DFT results

a 6-atom Pt cluster on bare TiN(100), unreacted with the surface by DFT-PBEsol (remark: the same calculation in r2SCAN+rVV10 missed its lab check; a larger cell may hold a lower, longer shape) => energy of the heaped or upright form less the flat-lying form -0.89 eV
cluster of 4 copper atoms on the (101) face of α-cristobalite SiO2 bearing 4.9 NH2 groups per square nanometer, prior to any reaction with the substrate by r²SCAN+rVV10 (remark: this method missed its lab check; may include a change of the surface itself; the surface is metastable, as it has a lower form; the flat form isn't level) => energy of the heaped or upright form less the flat-lying form 0.18 eV